crystal & symmetry & case & method & remark & result \\
\hline
N5Y4Zr & No. 87 & neutral Zr on the Y site, 30-atom supercell, elemental reference states & MACE-MPA-0 (machine-learned potential) & - & defect formation enthalpy ΔH_f 0.14 eV \\
InIr4Y5 & No. 123 & - & HSE & - & theoretical band gap 0.00 eV \\
Ca2MgP3Pt7 & No. 119 & neutral Ca vacancy defect, 26-atom supercell, elemental reference states & HSE & doubtful: it includes the strain energy of another functional's geometry & defect formation enthalpy ΔH_f 4.01 eV \\
Ca2NiWO6 & P21/c & (010) surface, 11.0 Å film & HSEsol & - & largest atomic spin magnetic moment 1.743 Bohr magnetons \\
NbTa6 & No. 148 & neutral Ta on the Nb site, tantalum-rich, 35 atoms/cell & HSE & doubtful: it includes the strain energy of another functional's geometry & defect formation enthalpy ΔH_f -0.02 eV \\
PtS9SeSn4 & No. 156 & neutral Sn vacancy defect (site 3 of 4), 45-atom supercell, elemental reference states & rVV10 & - & defect formation enthalpy ΔH_f 2.81 eV \\
Cu2Ga3Zr2 & No. 11 & neutral Ga vacancy defect (3-fold site), simulation box of 28 atoms & r²SCAN & - & mean radial displacement of the defect's first coordination shell (positive outward) -0.747 Å; largest host-atom relaxation distance 1.151 Å \\
CoMn2V & No. 225 & - & GGA-PBEsol & doubtful & N(E) within ~0.2 eV of E_F 1.054 states/eV per atom; average Fermi velocity 1.971 10⁵ m/s; electron spin polarization in an energy window around E_F 46.16 %; Hill-averaged shear modulus G_H 97.67 GPa; E_VRH 250.9 GPa; elastic stiffness coefficient c11 296.0 GPa \\
C4NbTa3 & No. 221 & - & GGA-PBEsol & - & incompressibility 340 GPa \\
CoCu2Ni & No. 166 & - & r2SCAN+SOC & - & N(E) within ~0.2 eV of E_F 0.602 states/eV per atom; largest atomic spin magnetic moment 1.867 Bohr magnetons; maximum magnitude of the site-projected orbital moment 0.066 Bohr magnetons \\
AgGaSTe & Cc & Zn substituting for Ga, 1 in 8 & r²SCAN & - & a-axis lattice constant 8.554 Å; cell length b 8.574 Å; lattice parameter c 6.908 Å; doped-site bond distance d_avg, averaged over the 4 nearest neighbours 2.483 Å; change in average atomic volume -0.325 % \\
PtPd4Cu4 & I4/mmm & - & EAM (force field) & - & Hill-averaged shear modulus G_H 47.06 GPa; E_VRH 128.0 GPa; elastic stiffness coefficient c11 237.8 GPa; elastic stiffness coefficient c12 86.75 GPa; elastic stiffness coefficient c13 135.5 GPa; elastic stiffness coefficient c33 180.3 GPa \\
CdHg5S6 & No. 1 & neutral Hg vacancy defect (site 3 of 3), simulation box of 24 atoms & r2SCAN+D3(BJ) & - & M_tot per cell 0.000 Bohr magnetons; largest atomic spin magnetic moment 0.000 Bohr magnetons \\
In6AlSb7 & R3 & - & r²SCAN & - & a-axis lattice constant 12.15 Å; lattice parameter c 11.25 Å \\
O3SnZn & No. 30 & (0 1 0) slab, slab thickness = 11.7 Å & HSE & - & average nearest-neighbor distance ⟨d_NN⟩ 2.012 Å; separation of the film's two opposite outermost atomic planes 10.09 Å; smallest interatomic separation 1.932 Å \\
CuGa6Pd5 & No. 65 & - & GGA-PBEsol & - & min. optical phonon freq. at Γ (imag. as negative) 14.23 cm^-1 \\